Simulation summary

r2SCAN+rVV10 predicts that rhombohedral Cr2GeMnS6 [No. 146] has a maximum local spin moment of 4.326 Bohr magnetons. DFT-r2SCAN gives the (11-20) surface of LuBiO3 [R3c] (11.8 Å film) a CBM depth below vacuum of 3.0 eV. GAM predicts that the (110) surface plane of monoclinic Ba4Br4Ge [No. 12] (film thickness 13.5 Å) has a CBM depth below vacuum of 2.6 eV. r2SCAN+rVV10 gives monoclinic Lu2O7Zr2 [No. 12] (remark: doubtful: it includes the strain energy of another functional's geometry) a formation energy of -3.7 eV per atom. DFT-PBEsol gives Cd substituting for Pt in Pt2Si3 [P63/mmc] (1 in 12) a substitutional energy of 3.1 eV. DFT-r2SCAN gives the point defect Mo(Cu) in orthorhombic copper germanium selenide [No. 44] (25% Mo substitution) a density of states within about 0.4 eV of the Fermi energy of 0.307 states/eV per atom. DFT (LDA) predicts that the (11-20) surface of HgGa4Sb4Te [R3m] (6.5 Å film) (remark: doubtful: it includes the strain energy of another functional's geometry) has a surface energy of 0.6 J/m2. r2SCAN+rVV10 gives the (110) surface plane of zinc-blende boron monophosphide (film thickness 19.2 Å) (remark: doubtful: it includes the strain energy of another functional's geometry) a surface energy of 2.3 J/m2.